Simulation summary

DFT-HSE06 gives a gadolinium-for-silicon substitution (GdSi) in zinc blende GeSi (μi = μi(pure element) for every species) (remark: not converged with the cell's size; the guest's 4f shell is frozen; not checked against measurements) a defect formation energy at the valence band maximum (q = +1) of 1.67 eV and a defect formation energy at the valence band maximum (q = 0) of 2.02 eV.